Calculated properties

[DD-RSH-CAM] ordered Ga₀.₂₅Al₀.₇₅P (P-43m, cubic), Ru atom occupying a Ga lattice site (Ru(Ga)), chemically ordered alloy: nearest-neighbor Ru-P distance (charge state -2) = 2.37 angstrom, off-center displacement of Ru (charge state -2) = 0.00 angstrom